Formula  Space group  Theory  ⟨d_NN⟩ (Li site, 2-fold coordination) [Å]
LiNbO3  C2/m  DFT (PBEsol)  1.940